Simulation summary

We ran r²SCAN+rVV10 on Bi2SbTe3 (space group P-3m1) and found that its band centre from the Fermi level (filled shells, Sb 5p) is -3.09 eV, its electrons per atom (filled shells, Te 5s) is 1.9, its band centre from the Fermi level (filled shells, Te 5s) is -11.53 eV, its electrons per atom (filled shells, Te 5p) is 4.3 and its band centre from the Fermi level (filled shells, Te 5p) is -3.07 eV.
We ran r²SCAN+rVV10 on MnSnTe2 (space group R-3m) and found that its band centre from the Fermi level (filled shells, Te 5s) is -12.12 eV, its electrons per atom (filled shells, Te 5p) is 4.6 and its band centre from the Fermi level (filled shells, Te 5p) is -3.61 eV.
We ran DFT (r2SCAN) on Ti4SnC2As (space group P-6m2) and found that its band centre from the Fermi level (filled shells, C 2p) is -3.50 eV, its electrons per atom (filled shells, As 4s) is 1.6, its band centre from the Fermi level (filled shells, As 4s) is -11.27 eV, its electrons per atom (filled shells, As 4p) is 3.7 and its band centre from the Fermi level (filled shells, As 4p) is -3.40 eV.
We ran DFT (r2SCAN) on AuIn3Sn2S8 (space group R3m) and found that its band centre from the Fermi level (filled shells, Sn 5s) is -6.99 eV, its electrons per atom (filled shells, Sn 5p) is 1.8, its electrons per atom (filled shells, S 3p) is 4.6 and its band centre from the Fermi level (filled shells, S 3p) is -3.71 eV.
We ran DFT (r2SCAN) on UCoSiC (space group P4/nmm) and found that its band centre from the Fermi level (filled shells, Si 3p) is -4.11 eV, its electrons per atom (filled shells, C 2p) is 3.1 and its band centre from the Fermi level (filled shells, C 2p) is -3.04 eV.
We ran r²SCAN+rVV10 on Pb6BiSb2I3 (space group C2/m) and found that its band centre from the Fermi level (filled shells, Bi 6p) is -2.52 eV, its electrons per atom (filled shells, Sb 5s) is 1.6, its band centre from the Fermi level (filled shells, Sb 5s) is -9.47 eV, its electrons per atom (filled shells, Sb 5p) is 3.6, its band centre from the Fermi level (filled shells, Sb 5p) is -2.76 eV and its electrons per atom (filled shells, I 5p) is 5.2.
We ran r²SCAN+rVV10 on AgInSe2 (space group R3m) and found that its band centre from the Fermi level (filled shells, Se 4p) is -3.62 eV.
When Sr3La3MgTe8 (space group R-3m) is calculated with r²SCAN+rVV10, the band centre from the Fermi level (filled shells, Te 5p) is -3.25 eV.
When Cs3CaNp3S8 (space group R-3m) is calculated with r²SCAN+rVV10, the band centre from the Fermi level (filled shells, S 3p) is -2.79 eV.
We ran r²SCAN+rVV10 on La6PSe2S3 (space group C2/m) and found that its band centre from the Fermi level (filled shells, Se 4p) is -4.32 eV, its electrons per atom (filled shells, S 3p) is 4.5 and its band centre from the Fermi level (filled shells, S 3p) is -4.66 eV.
We ran r²SCAN+rVV10 on Y8As3PTe3 (space group R-3m) and found that its band centre from the Fermi level (filled shells, P 3p) is -3.27 eV, its electrons per atom (filled shells, Te 5s) is 1.6, its band centre from the Fermi level (filled shells, Te 5s) is -12.53 eV, its electrons per atom (filled shells, Te 5p) is 4.5 and its band centre from the Fermi level (filled shells, Te 5p) is -4.16 eV.
When Y3As2P (space group P-3m1) is calculated with DFT (r2SCAN), the band centre from the Fermi level (filled shells, P 3p) is -2.37 eV.
We ran r²SCAN+rVV10 on Sn4Te3Se (space group Cmmm) and found that its band centre from the Fermi level (filled shells, Te 5p) is -3.40 eV, its electrons per atom (filled shells, Se 4p) is 4.5 and its band centre from the Fermi level (filled shells, Se 4p) is -3.53 eV.
When Ag2GeSbTe4 (space group P2/m) is calculated with r²SCAN+rVV10, the band centre from the Fermi level (filled shells, Sb 5s) is -9.17 eV, the electrons per atom (filled shells, Sb 5p) is 2.8, the electrons per atom (filled shells, Te 5s) is 1.8, the band centre from the Fermi level (filled shells, Te 5s) is -11.38 eV, the electrons per atom (filled shells, Te 5p) is 4.4 and the band centre from the Fermi level (filled shells, Te 5p) is -2.98 eV.
When AlSnSe2 (space group I4/mcm) is calculated with r²SCAN+rVV10, the band centre from the Fermi level (filled shells, Se 4p) is -4.80 eV.
When Ba2GaTeS5 (space group Cmc21) is calculated with r²SCAN+rVV10, the band centre from the Fermi level (filled shells, Te 5s) is -12.02 eV, the electrons per atom (filled shells, Te 5p) is 3.3, the electrons per atom (filled shells, S 3p) is 4.9 and the band centre from the Fermi level (filled shells, S 3p) is -3.17 eV.
We ran DFT (r2SCAN) on Cs2Tl3Sb (space group C2/c) and found that its band centre from the Fermi level (filled shells, Sb 5s) is -8.27 eV, its electrons per atom (filled shells, Sb 5p) is 3.6 and its band centre from the Fermi level (filled shells, Sb 5p) is -1.60 eV.
We ran DFT (r2SCAN) on Y6GeTe2S3 (space group C2/m) and found that its band centre from the Fermi level (filled shells, Te 5s) is -12.61 eV, its electrons per atom (filled shells, Te 5p) is 4.5, its band centre from the Fermi level (filled shells, Te 5p) is -4.16 eV, its electrons per atom (filled shells, S 3p) is 4.7 and its band centre from the Fermi level (filled shells, S 3p) is -5.36 eV.
We ran DFT (r2SCAN) on CeCr2Si2C (space group P4/mmm) and found that its band centre from the Fermi level (filled shells, Si 3p) is -3.46 eV, its electrons per atom (filled shells, C 2p) is 3.1 and its band centre from the Fermi level (filled shells, C 2p) is -4.21 eV.
We ran r²SCAN+rVV10 on Ag2SbBr6 (space group Pnnm) and found that its band centre from the Fermi level (filled shells, Br 4p) is -2.52 eV.
We ran DFT (r2SCAN) on NpCoBeP2 (space group I-4m2) and found that its band centre from the Fermi level (filled shells, P 3p) is -4.53 eV.
When Fr4CuSb2Cl12 (space group C2/m) is calculated with r²SCAN+rVV10, the band centre from the Fermi level (filled shells, Cl 3p) is -3.01 eV.
When Cs3CaIn2Br9 (space group P-3m1) is calculated with r²SCAN+rVV10, the band centre from the Fermi level (filled shells, Br 4p) is -3.71 eV.
We ran r²SCAN+rVV10 on UBi2 (space group P4/nmm) and found that its band centre from the Fermi level (filled shells, Bi 6p) is -2.34 eV.
We ran DFT (r2SCAN) on Hf2Ti4Ga3C3 (space group C2/c) and found that its band centre from the Fermi level (filled shells, Ga 4p) is -2.82 eV, its electrons per atom (filled shells, C 2p) is 3.3 and its band centre from the Fermi level (filled shells, C 2p) is -3.55 eV.
We ran r²SCAN+rVV10 on Ag2BiSbTe4 (space group I-4m2) and found that its band centre from the Fermi level (filled shells, Sb 5s) is -9.20 eV, its electrons per atom (filled shells, Sb 5p) is 2.8, its electrons per atom (filled shells, Te 5s) is 1.9, its band centre from the Fermi level (filled shells, Te 5s) is -11.31 eV, its electrons per atom (filled shells, Te 5p) is 4.4 and its band centre from the Fermi level (filled shells, Te 5p) is -2.91 eV.
We ran r²SCAN+rVV10 on LaMg8Sb6 (space group R-3) and found that its band centre from the Fermi level (filled shells, Sb 5p) is -3.25 eV.
We ran r²SCAN+rVV10 on Ba2LaIn2Bi4 (space group C2/m) and found that its band centre from the Fermi level (filled shells, In 5s) is -5.67 eV, its electrons per atom (filled shells, In 5p) is 1.8, its electrons per atom (filled shells, Bi 6s) is 1.7, its band centre from the Fermi level (filled shells, Bi 6s) is -11.11 eV, its electrons per atom (filled shells, Bi 6p) is 3.9 and its band centre from the Fermi level (filled shells, Bi 6p) is -2.51 eV.
We ran r²SCAN+rVV10 on K3Sc2HfTe6 (space group C2/m) and found that its band centre from the Fermi level (filled shells, Te 5s) is -11.91 eV, its electrons per atom (filled shells, Te 5p) is 4.8 and its band centre from the Fermi level (filled shells, Te 5p) is -3.52 eV.
We ran r²SCAN+rVV10 on Y2SbSe (space group Pmmn) and found that its band centre from the Fermi level (filled shells, Se 4p) is -5.08 eV.
We ran r²SCAN+rVV10 on La6As3TeSe2 (space group C2/m) and found that its band centre from the Fermi level (filled shells, Se 4p) is -4.16 eV.
We ran DFT (r2SCAN) on La21Mn8C12Sb7 (space group Fm-3m) and found that its band centre from the Fermi level (filled shells, C 2p) is -2.74 eV, its electrons per atom (filled shells, Sb 5s) is 1.5, its band centre from the Fermi level (filled shells, Sb 5s) is -9.16 eV, its electrons per atom (filled shells, Sb 5p) is 3.9 and its band centre from the Fermi level (filled shells, Sb 5p) is -2.35 eV.